First-principles data

| compound | symmetry | system | method | remark | D(E) averaged from about 0.4 eV below to about 0.4 eV above EF [states/eV per atom] |
|---|---|---|---|---|---|
| ZrTiGeSi₃ | C222₁ | neutral Si vacancy defect (10-fold site), supercell of 36 atoms | r2SCAN+rVV10 | - | 0.399 |
| NbW₃S₇Se | P3m1 | neutral native S interstitial, supercell of 36 atoms | GFN1-xTB (tight binding) | doubtful: the cells may differ in a second way, such as a distortion that only some of them made, so their differences needn't come from the stated change | 0.388 |
| Y₂Pt₃PdGe₄ | P4̄m2 | neutral Ge vacancy defect (site 3 of 3), supercell of 30 atoms | GGA-PBEsol | - | 0.490 |
| Sc5BiTe4 | C2/m | Se substituting for Te (site 1 of 2), 1 in 12 | HSE06 hybrid DFT | - | 0.455 |